formula	space group	system	functional	remark	electron affinity (EA) [eV]
AuLaS2	C2/m, no. 12	(010) face, d_slab = 6.9 Å	r2SCAN meta-GGA	-	3.28
Nb2LaO6	C2/m, no. 12	(110) face, d_slab = 14.7 Å	DFT (PBEsol)	-	3.23
Ga4HgAs4S	R3m, no. 160	(11-20) face, d_slab = 8.0 Å	DFT (PBEsol)	-	3.97
PdLi2I6	-	Na substitutional on Li (Na_Li) in a sheet, sublattice concentration 1/8	r2SCAN meta-GGA	-	5.50
GeS (germanium monosulfide)	-	two-dimensional (2D) nanosheet	HISS	doubtful	3.83
CuYSrS3	P21/m, no. 11	(010) face, d_slab = 3.9 Å	r2SCAN meta-GGA	-	2.67
Sn2ZrSe6	R-3, no. 148	two-dimensional (2D) nanosheet, 1 monolayer	rVV10	-	6.01
AlIn2As2Sb	I-4m2, no. 119	(100) face, d_slab = 8.6 Å	HSE06 hybrid DFT	-	3.76
KCN (potassium cyanide)	Pmmn, no. 59	(001) face, d_slab = 21.1 Å	DFT-LDA	-	2.31
Hg3Cd2Te5	Imm2, no. 44	(100) face, d_slab = 4.6 Å	HSE06 hybrid DFT	-	3.37
Ca2SrN2	P-3m1, no. 164	(11-20) face, d_slab = 7.9 Å	HSE06 hybrid DFT	-	1.78
TlSe-type GaInSe2	-	(100) face, d_slab = 4.1 Å	HISS	-	5.44